Within r2SCAN+rVV10+SOC, Si on an outer site of N in free-standing monolayer MoSi2N4 (remark: a shallow level, mostly set by the cell's size; depends on the cell's size; such values missed their lab check) is found to have a transition level above valence band (0/-1) of 0.37 eV, a transition level below conduction band (0/-1) of 1.53 eV and a transition level relative to the vacuum level (0/-1) of -5.10 eV.

ZrO$_{2}$ in the tetragonal P42/nmc structure with Sr replacing 6.25% of the cations, charge-balanced by vacancies on 3.12% of the O sites (polar-phase (001) in-plane lattice, ε$_{∥}$ = -2%, this phase in its lowest-energy epitaxial orientation, single quasirandom Zr$_{30}$Sr$_{2}$O$_{62}$ supercell) was studied in r2SCAN (remark: not checked against measurements), where its shortest edge of the pseudocubic cell equals 4.977 Å, its middle edge of the pseudocubic cell equals 5.182 Å and its longest edge of the pseudocubic cell equals 5.203 Å.

Within r2SCAN, [100](010) slip in tetragonal NbP (I4$_{1}$md, No. 109) (d = 1.67 Å between the atomic planes on either side of the cut) (remark: not checked against measurements) is found to have a unstable stacking fault energy (also relaxed sideways) of 2201 mJ/m² and a fraction of the slip at the energy's maximum (also relaxed sideways) of 0.42.

Within RPBE + dilute-defect thermodynamics, the Al$_{Cu}$ defect in tetragonal Al$_{2}$Cu (I4/mcm, No. 140) (remark: not checked against measurements) is found to have an effective formation energy at low temperature (stoichiometric crystal) of 0.57 eV.

Within optB88-vdW on rev-vdW-DF2 geometries, an ordered monolayer of the phosphonic acid C8H19O3P (R-PO(OH)2 → RPO3H* + ½ H2, R = octyl) on clean tungsten (110) surface (surface density 4.72 molecules per nm², 1 in each cell) (remark: this kind of calculation missed its lab check; such changes were mostly too negative; noisy by about 0.05 eV) is found to have a change in work function on coating of -3.12 eV.

Within RPBE ΔSCF on r2SCAN+rVV10 geometries, an O atom (bonded to C and Si, and to Si of the surface) of intact adsorbed SiMe3(OMe) on NiSi(010) (clean surface, Pnma indexing, b = shortest axis) (at a coverage of 0.89/nm²) (remark: not checked against measurements; the thin slab distorts; the surface is metastable, as it has a lower form) is found to have a core-level O 1s binding-energy shift (relative to O bonded to C and Si in gaseous SiMe3(OMe), after adding the adsorbate-free surface's work function) of 0.80 eV.

Within B3LYP-D4/C-PCM with no outer waters, [Sb(OH)$_{4}$(H$_{2}$O)$_{2}$]+ in water (distorted octahedral singlet complex) is found to have a O-H bond length of the most positive H of 0.976 Å, a zero-point energy of 271.0 kJ/mol and a coordination number of Sb of 6.

Within rev-vdW-DF2//r2SCAN+rVV10, dimethylaluminum chloride on Si(100)(2×1) with one Cl on every dimer atom (coverage 0.85 per nm², reacted: split into AlCH3Cl2 (with Cl from the surface, unbound) and CH3 (on Si), 1 Al-C bond opened) (remark: not checked against measurements; counts from the monomer, though the vapour can be largely dimers; other products may be lower) is found to have a reactive adsorption energy from the gas (negative if exothermic) of -1.12 eV.

O-vacancy defect near the interface of an amorphous HfO$_{2}$ film on amorphous InGaZn$_{4}$O$_{7}$ (z = 5.5 Å into a-InGaZn$_{4}$O$_{7}$ (z = 0 at interface 1), bonding neighbors: 1 In, 3 Zn) was studied in r2SCAN (remark: one site in one model; a nearby site is lower; a lower state of another sort isn't counted; not converged with the cell's size; a lower structure may be missing; the same calculation in HSE06 missed its lab check), where its effective correlation energy U (charge +1) equals -0.55 eV.

Within ωB97M-V/SMD//B3LYP-D4 with 12 explicit outer waters, [Zn(P$_{2}$O$_{7}$)(H$_{2}$O)$_{4}$]²⁻(aq) (octahedral, singlet, ligand bound by 2 phosphoryl O; ligand, in any protonation state: pyrophosphate) is found to have a total intrinsic atomic orbital charge on the outer waters of -0.47 e.

Within r2SCAN+rVV10, the reaction H* + H* → H2(g) (recombinative desorption) at neighbouring atoms of two dimers in one row (Si-H and Si-H) on otherwise bare Si(001)-(2×1) with one C atom immediately beneath the site (surface supercell of 2.36 nm²) (remark: a bare dimer is flat rather than buckled in some state) is found to have a H-H distance at the transition state (a bond that the reaction forms) of 0.99 Å, a Si-H distance at the transition state (a bond that the reaction breaks, shorter of two) of 1.90 Å, a Si-H distance at the transition state (a bond that the reaction breaks, longer of two) of 1.96 Å and a lower bound on the transition state's imaginary frequency of 870 cm-1.

The Ti$_{i}$ defect in cubic In$_{4}$AsP$_{3}$ (P$\bar{4}$3m, No. 215) (chemically ordered alloy) was studied in r2SCAN+rVV10 (remark: the spin is unsure; a lower state may be missing), where its unpaired electrons (charge +4) equals 0.0, its unpaired electrons (charge +3) equals 1, its unpaired electrons (charge +2) equals 2, its unpaired electrons (charge +1) equals 3, its local moment on the Ti atom (charge +3, in its PAW sphere) equals 0.71 μB and its local moment on the Ti atom (charge +2, in its PAW sphere) equals 1.25 μB.

Cu on Al's site in AlSb (F-43m) (charge -2, no free-carrier scattering, 1e20 defects/cm³) was studied in r2SCAN + T-matrix and Boltzmann transport (remark: this method missed its lab check on dopants that give free carriers), where its lattice thermal conductivity at 300 K (with only the defect's mass change) equals 51.2 W/(m K).

Within r2SCAN+rVV10, the reaction O-Hf(NEtMe)3* → O-Hf(NEtMe)(NMeCHMe)* + HNEtMe (hydrogen transfer between ligands; following O-H* + Hf(NEtMe)4 → O-Hf(NEtMe)3* + HNEtMe; the grafted Hf is bonded to one O and one OH of the surface) on α-cristobalite SiO$_{2}$(101) with single silanols (one OH per surface Si) at 4.9 per nm² (surface supercell of 1.63 nm²) (remark: not checked against measurements; other bonds change too) is found to have a reverse barrier (from the adsorbed products) of 0.79 eV and an overall barrier (largest rise from any state to a later one, desorption included) of 1.92 eV.

a free-standing (101) film of 6 cation layers cut from rutile (P42/mnm) TiO2 (2×1 cell, with 2 HF taken up on each face per 50 Å² cell) was studied in one-shot HSE06 on r2SCAN+rVV10 orbitals and geometries (remark: not checked against measurements; sensitive to the arrangement of H), where its change in ionisation energy from the bare film (from the bulk band edge, mean of both faces) equals 0.81 eV.

Within r2SCAN+rVV10, a free-standing (100) film of 6 cation layers cut from non-polar orthorhombic (Pbcn) ZrO2 (indexed on a 5.0 × 5.6 × 5.2 Å cell, in-plane lattice relaxed, with areas as cut, bare) (remark: not checked against measurements; the Pbcn crystal isn't quite a minimum; the film left that phase as it relaxed, and what it became depends on the search) is found to have a mean bond length in cation layer 1 (counted from the face with the higher vacuum level) of 2.088 Å, a mean bond length in cation layer 2 (counted from the face with the higher vacuum level) of 2.121 Å, a mean bond length in cation layer 3 (counted from the face with the higher vacuum level) of 2.142 Å, a mean bond length in cation layer 4 (counted from the face with the higher vacuum level) of 2.148 Å, a mean bond length in cation layer 5 (counted from the face with the higher vacuum level) of 2.142 Å and a mean bond length in cation layer 6 (counted from the face with the higher vacuum level) of 2.085 Å.